First-principles data

hexagonal ZrB$_2$ (space group P6/mmm, No. 191), Y dissolved, chemical potentials bounded by the elemental phases or spontaneous vacancy formation, competing compounds not considered
functional: optB86b-vdW on r2SCAN geometries
remark: the same calculation in r2SCAN missed its lab check; may not be converged with the cell's size; this route is in doubt
Zr-rich equilibrium activation enthalpy of diffusion via V_Zr, with its most stable site as the zero of energy: 11.47 eV
activation energy for Zr-vacancy-mediated diffusion at equilibrium under B-rich conditions, referenced to the most stable site: 8.31 eV